{"formula": "orthorhombic ordered InP0.25As0.5Sb0.25", "sg": "Amm2", "xc": "SevenNet-0 (machine-learned potential)", "volume per atom [Å^3/atom]": 30.4}